crystal	symmetry	functional	excess enthalpy over a mechanical mixture of P63/mmc RaO and P63/mmc RaS [meV/atom]
monoclinic Ra4SO3	C2/m, monoclinic	r2SCAN+D4	90.50
orthorhombic Ra2SO	Imm2, orthorhombic	r2SCAN+D4	102.0